Computed values

monoclinic HfO2(-111), bare before 6.9 nm⁻² of HBr was added, recoil ejection of HBr from the surface, HBr kicked as a whole along the outward surface normal, no covalent bonds to the surface, Br outermost, 1.31 nm² cell, 0 K by HSE06 on r2SCAN geometries (remark: not checked against measurements) => frozen-atom removal energy (to take neutral HBr far away with every atom frozen) 0.28 eV